Calculated properties

1. CoCp(CO)2 adsorbed on α-cristobalite SiO2(101) with 2.4 OSiMe3 and 2.4 OH per nm², coverage 0.61 per nm², intact: ωB97M-V//r2SCAN+rVV10 (remark: not checked against measurements; one of several forms of this termination) adsorption energy (negative if bound) -0.66 eV
2. SiH3N(C(CH3)(NCH(CH3)2))(CH(CH3)2)* on Ni/Si-terminated NiSi(111): r2SCAN+rVV10//rev-vdW-DF2 (remark: the same calculation in rev-vdW-DF2 missed its lab check) adsorption energy E_ads (negative = bound) -1.55 eV, formation energy ΔEf with respect to gaseous CH4, NH3, SiH4 and H2 5.84 eV
3. CF4 on Cu(111): r2SCAN+rVV10//rev-vdW-DF2 (remark: the same calculation in rev-vdW-DF2 missed its lab check) adsorption energy E_ads (negative = bound) -0.20 eV, formation energy referenced to gas-phase HF, CH4 and H2 2.32 eV
4. adsorbed RuO4 on clean anatase-TiO2(101), non-dissociative adsorption, θ = 0.86 nm⁻²: ωB97M-V//r2SCAN+rVV10 (remark: not checked against measurements) adsorption energy (negative if bound) -0.73 eV